Simulation summary

In10Sn4Bi (I4/m, No. 87)
functional: BLYP
remark: doubtful: it relaxed to a cell whose proportions differ from the given one's by over 8%
energy of formation: 0.01 eV/atom

LaYBi (P4/nmm, No. 129)
functional: r²SCAN+SOC
remark: doubtful: it includes the strain energy of another functional's geometry
energy of formation: -0.84 eV/atom

InPbClI2 (Cmcm, No. 63), ultrathin sheet, 1-layer slab
functional: r²SCAN+rVV10
energy of formation: -0.88 eV/atom

MgBeSnPbP4 (I-4, No. 82)
functional: mBEEF
energy of formation: -0.21 eV/atom

W6Ni7 (R-3m, No. 166)
functional: DFT-r2SCAN
energy of formation: 0.01 eV/atom

In5Al2N3As4 (R3m, No. 160)
functional: optB86b-vdW
remark: doubtful: it includes the strain energy of another functional's geometry
energy of formation: -0.04 eV/atom

CuAg3Mo2Te8 (F222, No. 22)
functional: DFT (LDA)
remark: doubtful: it includes the strain energy of another functional's geometry
energy of formation: 0.14 eV/atom

Hf2Zr3TiFeSe2 (Cm, No. 8)
functional: AM05
remark: doubtful: it includes the strain energy of another functional's geometry
energy of formation: -0.67 eV/atom

Sr4Cu4ScAl3N4 (I4mm, No. 107)
functional: DFT-PBEsol
energy of formation: -0.52 eV/atom

CaNiSb2 (P4/nmm)
functional: SevenNet-0 (machine-learned potential)
energy of formation: -0.55 eV/atom

Ge5Se3S3 (Cm, No. 8)
functional: DFT-PBEsol
energy of formation: -0.26 eV/atom

Cd2Hg2SSe3 (P3m1, No. 156)
functional: MS-PBEl
remark: doubtful: it includes the strain energy of another functional's geometry
energy of formation: -0.36 eV/atom

Fr8Hg2AsP3 (Pm, No. 6)
functional: PET-MAD-S 1.6 (machine-learned potential)
energy of formation: -0.41 eV/atom

HfZr2Se2Te4 (Cm, No. 8), ultrathin sheet, 1-layer slab
functional: HSE06+D3(BJ)
remark: doubtful: it includes the strain energy of another functional's geometry
energy of formation: -0.99 eV/atom

Fe4Co3Ni9 (R-3m)
functional: PET-OMat-S (machine-learned potential)
energy of formation: -0.07 eV/atom

Cs2SeTeS (Cc, No. 9)
functional: DFT-PBEsol
energy of formation: -0.78 eV/atom